DFT results

With r²SCAN+rVV10, we obtain for sodium hexahydroxyplatinate(IV) (Na$_{2}$Pt(OH)$_{6}$) (R$\bar{3}$) a lowest Γ-point optical vibrational wavenumber of 85 cm^-1, a highest zone-centre vibrational frequency including the LO shift of 3672 cm^-1 and a cross-plane static permittivity ε$_{s}$ of 6.28.
With r2SCAN meta-GGA, we obtain for the (110) surface of BST50 (BaSrTi$_{2}$O$_{6}$) (P4mm) (remark: may be polar) a surface formation energy of 3.62 J/m².
With r²SCAN+rVV10, we obtain for CdSn2Bi2 (I4/mmm) an E$_{f}$ of 0.27 eV/atom.
Calculations on MnBa$_{2}$TeO$_{6}$ (Fm$\bar{3}$m) with r²SCAN+U (remark: without scattering by spins) yield a lattice thermal conductivity along the a axis at 300 K from the Boltzmann transport equation with r2SCAN+U of 5.94 W m⁻¹ K⁻¹, a lattice thermal conductivity along the b axis at 300 K (BTE, r2SCAN+U) of 5.94 W m⁻¹ K⁻¹, a c-axis lattice thermal conductivity at 300 K from the Boltzmann transport equation with r2SCAN+U of 5.94 W m⁻¹ K⁻¹, a maximum directional κ$_{L}$ at 300 K from the r2SCAN+U phonon Boltzmann transport equation of 5.94 W m⁻¹ K⁻¹ and a directionally averaged isotopically pure lattice thermal conductivity κ$_{lat}$ at 300 K from the Boltzmann transport equation with r²SCAN+U of 5.98 W m⁻¹ K⁻¹.
With Meep, on r²SCAN with the gap of HSE06, we obtain for CaNb3O6 (Immm) an ER of the wire-grid polarizer (WGP) at 365 nm of 11.9 dB and a transmission of the wire grid at 365 nm of 70 %.
Calculations on 1T-hafnium diselenide (P$\bar{3}$m1) (temperature: 300) with HSE06+D3 yield a largest eigenvalue of the κ$_{l}$ tensor at 300 K (HSE06 + BTE) of 12.34 W m⁻¹ K⁻¹, an orientation-averaged phonon thermal conductivity at 300 K excluding phonon-isotope scattering (BTE with the HSE06 hybrid functional) of 9.42 W m⁻¹ K⁻¹, a relative contribution of four-phonon processes to the scattering of heat-carrying modes at 300 K, from the Boltzmann transport equation with HSE06 of 5.3 %, a phonon mean free path at 50% cumulative lattice thermal conductivity at 300 K (BTE, HSE06) of 64.9 nm, an a-axis lattice thermal conductivity at 300 K (BTE, HSE06) of 12.34 W m⁻¹ K⁻¹ and a b-axis lattice thermal conductivity at 300 K (HSE06, phonon BTE) of 12.34 W m⁻¹ K⁻¹.
Calculations on MoSc$_{2}$O$_{6}$ (P4$_{2}$/mnm) with Boltzmann equation in the hybrid HSE06 yield an off-diagonal fraction κ$_{OD}$/κ$_{L}$ at 300 K from phonon Boltzmann transport at the HSE06 level of 18.05 %, a HSE06 Boltzmann-transport lattice thermal conductivity anisotropy (highest/lowest direction) at 300 K of 1.08, a lowest directional lattice thermal conductivity at 300 K from the Boltzmann transport equation with HSE06 of 4.83 W m⁻¹ K⁻¹, a mean relative phonon linewidth at 300 K (BTE, HSE06) of 5.60 % and a HSE06 lattice thermal conductivity κ$_{lat}$ at 300 K, averaged over x, y and z of 5 W m⁻¹ K⁻¹.
With r²SCAN+rVV10, we obtain for the (211) surface of HgCs$_{2}$SbBr$_{6}$ (Fm$\bar{3}$m) an E$_{vac}$ − E$_{F}$ of 4.64 eV.
Calculations on cubic AlBr6Cs2Hg (#225) with r²SCAN+rVV10 yield a magnetization M of 0.00 μB per atom.
With r²SCAN+rVV10, we obtain for Bi$_{3}$In$_{3}$Tb$_{10}$ (P$\bar{6}$2m) an E$_{f}$ of -0.74 eV/atom.
With r2SCAN meta-GGA, we obtain for Sr$_{2}$F$_{5}$ (R3m) (remark: the magnetic order is undecided) a magnetization M of 0.14 μB per atom.
Calculations on VSiO$_{3}$ (R$\bar{3}$) (temperature: 300) with HSE06 hybrid DFT (remark: without scattering by spins) yield a largest eigenvalue of the κ$_{l}$ tensor at 300 K (HSE06 + BTE) of 33.34 W m⁻¹ K⁻¹, an orientation-averaged phonon thermal conductivity at 300 K excluding phonon-isotope scattering (BTE with the HSE06 hybrid functional) of 32.86 W m⁻¹ K⁻¹, an a-axis lattice thermal conductivity at 300 K (BTE, HSE06) of 33.34 W m⁻¹ K⁻¹, a b-axis lattice thermal conductivity at 300 K (HSE06, phonon BTE) of 33.34 W m⁻¹ K⁻¹ and a κ$_{L}$,c (300 K, BTE, HSE06) of 31.65 W m⁻¹ K⁻¹.
Calculations on Bi$_{4}$Ti$_{3}$Ca (Fmmm) with Eliashberg theory (on r²SCAN's linear response, with PBEsol's spin-orbit correction) yield a r2SCAN electronic specific heat coefficient γ, including any spin-orbit correction of 9.87 mJ/(mol K²), an anisotropic Eliashberg T$_{c}$ (r2SCAN, with any spin-orbit correction) of 0.0 K, an electron-phonon coupling parameter λ$_{el}$-ph of 0.29, a superconducting T$_{c}$ within the isotropic approximation to Eliashberg theory of 0.0 K, an electron–phonon coupling constant times mean square phonon energy (r2SCAN, including any spin–orbit correction) of 111 meV² and a r2SCAN logarithmically averaged phonon energy ħω_log, with the spin-orbit coupling correction if any of 15.2 meV.
Calculations on In$_{4}$HgTe$_{3}$ (I$\bar{4}$2m) with r²SCAN+rVV10 yield an incompressibility of 32 GPa.
Calculations on Ca4OF6 (P42/nmc) with r2SCAN meta-GGA yield a calculated density of 3.05 g/cm^3, a decomposition energy (negative if stable) of 26 meV/atom and a cohesive energy of 5.53 eV/atom.
With HSE06 hybrid DFT, we obtain for Al2Te2O5(TeO3)2 (P1) an electronic part of the relative permittivity (ε$_{el}$) of 2.83, a lowest Γ-point optical vibrational wavenumber of 31 cm^-1 and a highest zone-centre vibrational frequency including the LO shift of 947 cm^-1.